Computed values

Calculations on V_O + N near the interface of a-Al2O3 on a-InGaZn4O7 (within non-crystalline Al2O3, 1.9 Å from interface no. 1) with DFT-HSE06 (remark: one site in one model; includes a wider rearrangement of the stack; this method missed its lab check) yield a +4/0 trap level above the valence band edge of amorphous InGaZn4O7 of 1.86 eV.
With r2SCAN+rVV10, we obtain for pseudomorphic Rh/ML-WS2, where ML denotes a single layer of WS2 a biaxial coherency strain relative to the film's own unstrained face-centered cubic (111) plane (positive in tension) of 18.3 %.
With PBE0-D3(BJ), we obtain for the gas-phase reaction cyclo[C(CH3)CH2CH2CH2CH2CH] → cyclo[C(CH3)CHCH2CH2CHCH] + H2 a TS imaginary mode frequency (absolute value) of 1049 cm⁻¹, a shortest C-H distance in the transition state (breaking bond) of 1.621 Å, a longest C-H distance in the transition state (breaking bond) of 1.636 Å and a H–H separation in the transition state for the incipient bond of 0.907 angstrom.
Calculations on a defect pair of As incorporated on the N sublattice and As incorporated on the N sublattice in hexagonal gallium(III) nitride (charge state 0) with DFT-r2SCAN (remark: such values missed their lab check) yield an initial-state N 1s BE shift vs. pristine bulk (one atom, 2.9 Å from defect center) of -0.10 eV, a N 1s core-electron binding energy shift ΔCEBE referenced to defect-free bulk (initial-state model, mean of 2 atoms at a distance of 3.6 Å from the defect centre) of -0.01 eV, an initial-state ΔE_B(N 1s) w.r.t. perfect crystal (avg. of 3 atoms at r = 4.3 Å from defect center, lower-valued of 2 site types at this r) of -0.05 eV and an initial-state N 1s core-level binding energy shift relative to the pristine crystal, averaged over 2 atoms at 4.3 Å from the defect center (higher value of 2 inequivalent site types at that distance) of 0.01 eV.
With r2SCAN+rVV10, we obtain for Sb on In's site beside a vacancy of Se in free-standing monolayer InSe (remark: a lower bound, as the guest's own compounds aren't counted; not checked against measurements) a formation enthalpy of the neutral defect in the In-rich limit, with the Sb chemical potential set by solid Sb of 2.18 eV and a formation enthalpy of the neutral defect in the Se-rich limit, with the Sb chemical potential set by solid Sb of 2.18 eV.
Calculations on a C atom (in C5H9O2; bonded to 3 H and C; one of 2 alike) of reacted acetylacetone (enol) (turned into C5H9O2 (with H from the slab, on Si)) on Si0.5Ge0.5(100)-(2×1):H with one H per dimer atom (surface concentration Γ = 0.82 nm⁻²) with PBEsol ΔSCF on r2SCAN+rVV10 geometries (remark: one random arrangement of the alloy; other products may be lower) yield a C 1s binding energy (referenced to the vacuum level of the adsorbate-free surface, calibrated to one measured line) of 289.22 eV.
Calculations on Ca3O7Sn2 in Cmc21 with r2SCAN+rVV10 with PBEsol's Born charges and ε∞ (remark: not checked against measurements) yield a static dielectric constant κ (at 0 K) of 14.
With DFT-PBEsol, we obtain for a 5-atom Rh cluster on CH3-terminated Si(111), with one CH3 per top-layer Si atom (most stable configuration found, no reaction with the surface) (remark: the same calculation in r2SCAN+rVV10 missed its lab check; may include a change of the surface itself) a formation energy per metal atom (reference: bulk metal) of 2.69 eV and an average energy per atom needed to remove all atoms of the cluster from the surface to vacuum as free atoms of 3.98 eV.
Calculations on an interstitial Ir atom in monoclinic hafnium dioxide (charge state -1) with DFT-r2SCAN (remark: such values missed their lab check) yield an initial-state O 1s BE shift vs. pristine bulk (one atom at 2.9 Å from the defect center, highest-valued of 3 distinct environments there) of -0.15 eV, an initial-state O 1s BE shift vs. pristine bulk (one atom, 3.0 Å from defect center) of -0.16 eV and an initial-state O 1s BE shift vs. pristine bulk (one atom, 3.1 Å from defect center) of -0.14 eV.
With DD-RSH-CAM, we obtain for B incorporated on the O sublattice in indium gallium zinc oxide (ZnInGaO4) in R3m (at the 3a Wyckoff position with 3 Ga nearest neighbours, average distance 1.91 Å) (remark: a lower state may be missing; an unsure finite-size correction; the host's gap may be too wide) a (5+/3+) charge transition level above the VBM of 2.41 eV and a (5+/3+) charge transition level below the CBM of 2.06 eV.
With ωB97M(2)//ωB97M-V, we obtain for the gas-phase reaction NbHCl4 → NbCl3 + HCl (remark: not checked against measurements; the products need a change of spin) a ΔH^‡(298 K), single step of 176.4 kJ mol⁻¹.
Calculations on the reaction OH* + benzotriazole → C6H4N3* + H2O on a-Al2O3 (7.2 OH/nm²) (simulation cell cross-section 1.11 nm²) with rev-vdW-DF2//r2SCAN+rVV10 (remark: not checked against measurements; one patch of a glass that a learned potential made; other bonds change too; the slab has a lower form) yield a ΔE, separated reactants → adsorbed products of -0.81 eV, a ΔE_rxn (separated reactants → separated products) of -0.01 eV and a ΔE_des (gaseous product) of 0.79 eV.
Calculations on C adsorbed on free-standing single-layer 2H-MoTe2 with rev-vdW-DF2 (remark: the same atoms are lower as another defect; not checked against measurements) yield a binding energy of the free neutral atom to the sheet (positive if bound) of 3.06 eV.
Calculations on a single Mo adatom on monolayer h-BN with DFT-PBEsol (remark: the same calculation in r2SCAN+rVV10 missed its lab check on metal adatoms) yield an adatom adsorption energy, E_ads = E(slab+atom) − E(slab) − E(atom) of -0.154 eV.
With DFT-r2SCAN, we obtain for an O atom (bonded to 4 In; 3.00 Å from the defect) at an O vacancy holding one H (charge +1; as H on metal; the missing O was bonded to 3 In and 1 Zn; nearest metals In at 1.9 Å, In at 2.5 Å, Zn at 2.6 Å, In at 2.7 Å and In at 3.3 Å) in a-In–Ga–Zn–O with cation ratio In:Ga:Zn = 2:1:1 (remark: such values missed their lab check; a learned potential made the glass; includes a lasting rearrangement of the glass) a NQCC C_Q for ¹⁷O of -2.74 MHz and an electric field gradient asymmetry parameter of 0.54.
With r2SCAN-D4//ωB97X-D3(BJ), we obtain for the gas-phase ion-pair formation e⁻ + SiMe(NH2)3 → SiMe(NH2)2⁺ + NH2⁻ + e⁻ (remark: not checked against measurements) an E_th (thermochemical, 0 K) of 9.44 eV.
Calculations on the gas-phase addition WOF4 + SiH2Cl2 → W(SiH2ClO)ClF4 with ωB97M-V//ωB97X-D3(BJ) (remark: not checked against measurements) yield an activation enthalpy ΔH‡ at 298 K for the singlet pathway from isolated reactants of 76.3 kJ mol⁻¹.
Calculations on the reaction cyclo[CH(O)CH2CH2CHCHCH2CH2CH]* → cod* + O* on Cu(111) (cod: 1,5-cyclooctadiene) with harmonic transition-state theory on rev-vdW-DF2 (remark: this method missed its lab check on barriers) yield a decadic logarithm of the forward rate coefficient in s⁻¹ at 200 °C of 5.8, a decadic logarithm of the forward rate coefficient in s⁻¹ at 300 °C of 7.1, a decadic logarithm of the forward rate coefficient in s⁻¹ at 400 °C of 8.1 and a common logarithm of the rate constant of the back reaction in s⁻¹ per site, at 300 °C and unit coverages of 5.2.
Calculations on the reaction B-O + NH3 → B-NH2 + H-O of one molecule with one B-O bond in borophosphosilicate glass (BPSG) with 3 B and 2 P atoms per 14 Si atoms (Si28B6P4O75 cell) (at the transition state for a representative 1.35 Å B–O bond, attacked B coordinated by 3 O, leaving O by 1 B and 1 Si at 149° to the bond) with r2SCAN+rVV10 (remark: the glass is a bond-switching model) yield an imaginary frequency (rest of the glass fixed) of 693 cm⁻¹, a distance between the attacked B and the leaving O of 1.78 angstrom, an interatomic distance from the attacked B center to the N of the reacting molecule of 1.53 angstrom, a distance d(N–H) between the molecule's N and the H being transferred of 1.42 angstrom and a r(leaving O···transferred H) of 1.11 angstrom.
Calculations on the reaction N-H* + HfCl4 → N-HfCl3* + HCl at a full inhibitor layer of CF3COOH (bound by CF3COOH + NH2* → C2O2F3* + NH3; 3.4 per nm²), less one molecule per cell, on amorphous Si3N4 with surface densities of 4.3 NH2 and 4.3 NH per nm² (simulation cell cross-section 1.16 nm²) with ωB97M-V//r2SCAN+rVV10 (remark: not checked against measurements; its edge-sharing tetrahedra may be unusually reactive; one patch of a glass that a learned potential made; the slab has a lower form) yield an E_TS relative to the separated reactants of -0.16 eV, an energy barrier with respect to the adsorbed state of 1.01 eV, an inhibitor-induced shift in transition-state energy (inhibited minus uninhibited surface, each at its best site) of 1.16 eV, a ΔE, separated reactants → adsorbed products of -0.52 eV and a ΔE_rxn (separated reactants → separated products) of -0.13 eV.
With rev-vdW-DF2, we obtain for CN adsorbed on Mo/Si-terminated tetragonal MoSi2(110) a net QTAIM charge on the adsorbate of -1.49 e, a Δφ on adsorption at 1.25 nm² per adsorbate of 0.19 eV and a highest adsorbate normal-mode frequency (harmonic approximation) of 1375 cm⁻¹.
Calculations on RhTe2 in Pa-3 (r2SCAN structure) with LAK + Boltzmann transport with a constant mean free path (remark: the same calculation in r2SCAN missed its lab check) yield an initial slope dρ_H/dB of the ordinary Hall resistivity at 295 K (negative if electron-like) of -1.79 ×10⁻¹⁰ m³/C.
With RPBE//rev-vdW-DF2, we obtain for SiHCH3* → SiCH3* + H* on Ru/Si-terminated RuSi(110) with the CsCl structure an E_TS − E_IS, with the adsorbed reactant as initial state of 0.39 eV.
Calculations on the exchange of a solute Cr atom with a neighboring Rh vacancy in metallic rhodium (Rh) in Fm-3m (hop length 2.69 Å, hop vector (0, 0.5, 0.5) in units of the lattice vectors a, b, c) with DFT-PBEsol (remark: not checked against measurements) yield a saddle-point energy relative to the initial state of 1.58 eV.
With HISS + transition-state theory with r2SCAN prefactors, we obtain for hydrogen interstitial defect in amorphous In-Ga-Zn oxide of metal composition In:Ga:Zn = 2:2:1 (independent structural model 7 with 168 atoms) (remark: a learned potential made the glass; the activation energy is too high, to judge by measurements) a log10 of the defect diffusion coefficient in cm²/s for charge state +1 at 100 °C of -18.8, a log10 of the defect diffusion coefficient in cm²/s for charge state +1 at 200 °C of -15.0, a log10 of the defect diffusion coefficient in cm²/s for charge state +1 at 300 °C of -12.6 and a log10 of the defect diffusion coefficient in cm²/s for charge state +1 at 400 °C of -10.9.
Calculations on the aqueous half-reaction [Mn(NH3)2(H2O)4]³⁺ + e⁻ ⇌ [Mn(NH3)2(H2O)4]²⁺ with PBE0-D3(BJ)/SMD//B3LYP-D4 with 12 explicit outer waters (remark: the method's mean absolute error on like measurements is 0.19 V) yield a standard reduction potential on the SHE scale of 1.31 V.
With r2SCAN ΔSCF, we obtain for a Ga atom (neighbours O at 1.80, 1.86 and 1.87 Å; H at 1.70 Å; nearest metal In at 2.95 Å; 1.7 Å from the defect) at an O vacancy holding one H (charge +1; as H on metal; the missing O was bonded to 2 In, 1 Ga and 1 Zn; nearest metals Ga at 2.0 Å, In at 2.3 Å, In at 2.5 Å, Zn at 2.5 Å and In at 3.4 Å) in a-In–Ga–Zn–O with cation ratio In:Ga:Zn = 5:1:3 (remark: not checked against measurements; a learned potential made the glass; without the cell's charged background, about 0.2 eV higher per unit of positive charge) a Ga 2p chemical shift in binding energy, referenced to the average of all Ga sites in the defect-free film of 0.25 eV.
Calculations on the reaction 2 Al(CH3CH(CH2)CH3)3(g) + RhCp(CO)2(g) → RhAl(s) + AlCp(g) + 6 CH3C(CH2)CH3(g) + 2 CO(g) + 3 H2(g) with optB88-vdW//rev-vdW-DF2 (remark: this method missed its lab check, putting depositions too far uphill) yield a ΔE_elec of reaction of 4.18 eV, a ΔG_rxn (200 °C, each gas at 1 bar) of -3.03 eV, a ΔG_rxn (300 °C, each gas at 1 bar) of -4.32 eV and a ΔG_rxn (400 °C, each gas at 1 bar) of -5.61 eV.
With LDA on r2SCAN+rVV10 geometries, we obtain for a free-standing (100)-oriented anatase TiO2 film (I41/amd, 8 cation layers thick) (2×1 supercell, 4 HCl adsorbed on each surface per 72 Å² cell) (remark: not checked against measurements) a surface formation energy (mean of both faces, relative to the crystal and free HCl at 0 K) of -0.3 J m-2 and a [E(slab + n HCl) − E(bare slab) − n E(HCl)]/n of -1.375 eV.
Calculations on a Ga atom (bonded to 4 O; 3.71 Å from the defect) at an O vacancy (charge 0; the missing O was bonded to 3 In and 1 Ga; nearest metals Ga at 1.4 Å, In at 1.8 Å, In at 2.3 Å, In at 2.9 Å and Ga at 3.7 Å) in a-In–Ga–Zn–O with cation ratio In:Ga:Zn = 3:2:1 with HSE06 on r2SCAN geometries (remark: such values missed their lab check; a learned potential made the glass; the structure isn't a minimum in HSE06) yield a C_Q(⁷¹Ga) of -22.2 MHz.
With r2SCAN ΔSCF on r2SCAN+rVV10 geometries, we obtain for a C atom (bonded to 3 H and Al; one of 2 alike) of intact adsorbed AlMe2(OiPr) on (3NH2 + NH3)/AlN(0001) with one adsorbate on each top-layer Al (surface concentration Γ = 1.00 nm⁻²) (remark: not checked against measurements; the slab has an unscreened polarization field) a C 1s core-level shift (CLS) referenced to C coordinated by 3 H and Al in the free Al(CH3)2(OiPr) molecule of -2.39 eV, an initial-state part of the C 1s shift (relative to C bonded to 3 H and Al in gaseous AlMe2(OiPr)) of -1.34 eV and a final-state (screening) part of the C 1s shift (relative to C bonded to 3 H and Al in gaseous AlMe2(OiPr)) of -1.05 eV.
With ωB97M(2)//PBE0-D3(BJ), we obtain for the gas-phase reaction CoCp(chd) + NH3 → Co(NH2)(chd) + CpH (chd: 1,3-cyclohexadiene) (remark: not checked against measurements; far from the other functionals; a ground state's spin is unsure) a heat of reaction at 298 K (ΔH, negative if exothermic) of 367.4 kJ mol⁻¹.